{"compound": "rhombohedral Ag4BaSb2", "space_group": "R-3m", "method": "PET-MAD-S 1.6 (machine-learned potential)", "remark": "without LO-TO splitting", "highest optical phonon frequency at Γ [cm-1]": 132}